First-principles data

1. CsInW2O8 (P-3m1, trigonal): PET-OMat-S (machine-learned potential) elastic constant C44 20.10 GPa, Voigt-Reuss-Hill Poisson ratio ν_VRH 0.207, polycrystalline longitudinal sound velocity 3.288 km s⁻¹, aggregate shear-wave velocity V_S 1.999 km s⁻¹, θ_D from the mean sound velocity 234.2 K
2. Sc4Au3In (R-3m, rhombohedral), at p = 3 GPa: HISS electronic DOS in a window of about ±0.2 eV centered on the Fermi energy 0.437 states/eV per atom
3. SrMgCuZn (R3m): AM05 cell volume per atom 23.8 Å³/atom
4. GePtO4 (I4_1md, tetragonal): WC cell volume per atom 10.3 Å³/atom
5. RbPSe3 (Immm, orthorhombic): SCAN+rVV10 (remark: doubtful) effective mass of electrons 0.81 mₑ
6. La4Ag3Zn (P4/mmm), at 8 GPa: PET-OMAD-S (machine-learned potential) (remark: doubtful: it relaxed to a cell whose proportions differ from the given one's by over 8%; without LO-TO splitting) maximum zone-center phonon frequency (no LO-TO splitting) 153 cm^-1
7. LuHTeSe (Pm, monoclinic), keeping the YHTeSe lattice: HSE06+D3 theoretical bandgap energy 1.87 eV
8. LaHBrI (P6_3mc, hexagonal): vdW-DF3-opt1 formation energy per atom -1.75 eV per atom
9. Ra2ZnSeO6 (Fm-3m, cubic): HISS cell volume per atom 13.1 Å³/atom
10. Mg2CdZnO4 (P-4m2), at 4 GPa: DFT (PBEsol) (remark: without LO-TO splitting) maximum zone-center phonon frequency (no LO-TO splitting) 627 cm^-1
11. GeBiTe2Se (C2), +1% biaxial strain in the (001) plane, other dimensions held: rVV10 lowest optical phonon frequency at Γ (imaginary shown as negative) 20.31 cm^-1
12. MgNb2O6 (C2/m, monoclinic): hybrid DFT (HSE06) mass density 4.571 g cm⁻³, average nearest-neighbor distance 1.863 angstrom, a 9.824 angstrom, lattice parameter b 3.746 angstrom, lattice constant c 6.677 angstrom, ∠(a, c) of the conventional cell 115.1 deg [experiment: MgNb2O6 (columbite, Pbcn): density = 5.04 g/cm³]
13. HfTiAu2 (P4mm, tetragonal), -0.75% (001) biaxial strain: PET-MAD-S 1.6 (machine-learned potential) E_strain 1.064 meV atom⁻¹, mean in-plane stress (negative in compression) -1.248 GPa
14. Ag2PdS2 (Cmc2_1, orthorhombic): DFT (r2SCAN) cell volume per atom 18.7 Å³/atom
15. Ba3GeO (Imma, orthorhombic): DFT (r2SCAN) a 7.578 angstrom, lattice parameter b 10.80 angstrom, lattice constant c 7.579 angstrom, mass density 5.362 g cm⁻³, average nearest-neighbor distance 2.838 angstrom
16. HfReSn2S8 (C2/m, monoclinic): HSEsol+SOC theoretical bandgap energy 0.00 eV
17. Hf5BN4 (I4/m, tetragonal), at p = 1.5 GPa: DFT (PBEsol) electronic DOS in a window of about ±0.2 eV centered on the Fermi energy 0.252 states/eV per atom
18. Li2Zn2PSb (R3m): DFT (PBEsol) mass density 4.581 g cm⁻³, average nearest-neighbor distance 2.511 angstrom, a 4.241 angstrom, lattice constant c 20.76 angstrom, average distance from the Zn site to its 10 nearest neighbors 2.841 angstrom
19. Ca2Au4ZnGaIn2 (C222, orthorhombic): DFT (r2SCAN) (remark: without LO-TO splitting) maximum zone-center phonon frequency (no LO-TO splitting) 183 cm^-1
20. NiCu2Pt (P4/mmm, tetragonal): DFT (PBEsol) elastic constant C13 185.3 GPa, elastic constant C33 263.6 GPa, elastic constant C44 103.7 GPa, direction-averaged Drude plasma frequency 6.031 eV, in-plane Drude plasma frequency 6.378 eV, unscreened plasma frequency along c 5.269 eV
21. TiMoN (P4/nmm): PBEsol+DMFT max. long-lived d moment (PM state) 0.068 μ_B, largest equal-time local magnetic moment of any d shell 1.731 μ_B, mass enhancement m*/m 1.131
22. Cr6S (P-31m): GAM (remark: without LO-TO splitting) maximum zone-center phonon frequency (no LO-TO splitting) 523 cm^-1
23. CsCl-type CoSi (Pm-3m, cubic), +6.75% shear deformation between [001] and [110]: DFT (LDA) lowest optical phonon frequency at Γ (imaginary shown as negative) 210.9 cm^-1
24. Mn8N (Fm-3m): r2SCAN+SOC theoretical bandgap energy 0.00 eV
25. Y5ScN6 (C2/m, monoclinic): PET-MAD-S 1.6 (machine-learned potential) formation energy per atom -2.01 eV per atom
26. CuInAl4O8 (F-43m, cubic): MACE-MPA-0 (machine-learned potential) bulk elastic modulus 183 GPa
27. CaMnF6 (R-3, rhombohedral), uniaxially strained by -1.5% along [0001]: hybrid DFT (HSE06) magnetic moment per atom 0.38 μ_B/atom
28. LaHCl2 (R3m, rhombohedral): PET-MAD-S 1.6+D3(BJ) (machine-learned potential) formation energy per atom -2.17 eV per atom
29. Rh5Sn (Cmmm, orthorhombic): WC electronic DOS in a window of about ±0.4 eV centered on the Fermi energy 1.205 states/eV per atom
30. TiNiCuAl (F-43m), -1% biaxial strain in the (001) plane: MACE-MPA-0 (machine-learned potential) E_strain 1.066 meV atom⁻¹, mean in-plane stress (negative in compression) -1.260 GPa
31. rhombohedral Bi2Te3 (R-3m), at 4.5 GPa: HSE06+D3(BJ) theoretical bandgap energy 0.58 eV [experiment: Bi2Te3 (tellurobismuthite, R-3m) at ambient pressure: band gap = 0.15 eV]
32. SrHg2Mg2 (I4/mmm, tetragonal): DFT (PBEsol) lowest optical phonon frequency at Γ (imaginary shown as negative) 49.48 cm^-1